Simulation summary

At the vdW-DF2 level, AlH3(NMe3) adsorbed on bare Ru(0001) (coverage 0.99 per nm², intact) shows a shortest bond from adsorbate Al to surface Ru of 2.50 Å.